Si₃Ti₅ (space group P6₃/mcm), Na diffusion via vacancies, substitutional on the Ti site, paired with V_Ti / r²SCAN (remark: this method missed its lab check) / activation energy of diffusion at a fixed vacancy concentration 2.66 eV
Al(N(CH₃)₂)2* dissociation to Al(N(CH₃)₂)* + N(CH₃)₂* on the mixed Al/Ni termination of NiAl(110) / rev-vdW-DF2 (remark: this method missed its lab check) / energy barrier for the surface reaction from the adsorbed initial state 1.09 eV